First-principles data

[r2SCAN+rVV10 with HSE06 band edges] R-3m Ba2NF(10-14) on P63/mmc WSe2(0001): valence band discontinuity ΔEv (positive if higher in Ba₂NF) = 0.569 eV, conduction band discontinuity ΔEc (positive if higher in Ba₂NF) = 0.992 eV
[r2SCAN+rVV10] Fm3̄m Pt(111)/Pmn2₁ Te₂SO₇(110): minimum atom–atom distance between film and substrate = 2.06 Å, interfacial dipole shift = -0.520 eV